Calculated properties

ordered In0.25Al0.75As (P-43m), point defect Ru(Al), an ordered alloy / DD-RSH-CAM / shortest Ru–As bond length, q = +1: 2.37 Å / off-centre displacement of the Ru atom at charge +1: 0.01 Å / shortest Ru–As bond length, q = 0: 2.41 Å / off-centre displacement of the Ru atom at charge 0: 0.04 Å / shortest Ru–As bond length, q = -1: 2.45 Å / off-centre displacement of the Ru atom at charge -1: 0.00 Å